Calculations on Ta on Zr's site in ZrO2 (Pca21) with r2SCAN with HSE06 band edges (remark: this method missed its lab check) yield a highest stable charge state of 1 e and a q_min (lowest stable charge state) of -1 e.